First-principles data

Q: What does r²SCAN give for Pd2Hg5 (P4/mbm)?
A: The bare plasma frequency ωpl is 5.29 eV, the RMS Fermi velocity is 7.04 ×10⁵ m/s, the λ × ρ0 is 13.8 ×10⁻¹⁶ Ω m², the smallest intraband plasma frequency is 5.28 eV, the largest principal plasma frequency is 5.29 eV and the best-axis ρλ is 12.2 ×10⁻¹⁶ Ω m².